Computed values

MnSnGe (I4mm), spins 90° spiral by GGA-PBEsol → mean distance to the nearest neighbour 2.619 Å
YRu3B2 (P6/mmm) by MS-B86bl → energy of formation -0.46 eV per atom
Sr4TeSe3 (P4/mmm) by SevenNet-0 (machine-learned potential) → bulk modulus 37 GPa
Pd2ZrMg (P4/mmm, no. 123) by HSE (remark: doubtful) → bulk modulus 94 GPa